Calculated properties

[rev-vdW-DF2] HgTaS2 [Pmc21]: net magnetic moment μ = 0.00 μ_B/atom
[r²SCAN] iridium phosphide (IrP) [Pnma, no. 62]: density = 12.87 g/cm^3, atomization energy per atom = 5.70 eV per atom, electronic density of states at the Fermi level N(EF) = 0.326 per eV per atom
[r²SCAN] vanadium rhenium oxide (VReO6) [P1, no. 1]: calculated direct gap Eg^dir = 1.97 eV
[PBEsol] Lu2NiIr [Fm-3m], wavelength: 633, thickness: 10: smallest principal value of ħω_p = 5.57 eV, ratio of the two largest principal plasma energies (smaller/larger) = 1, reflectance at 633 nm = 49 %, −ε′/ε″ (633 nm) = 0.26, L* = 70, a* (+ red, − green) = 8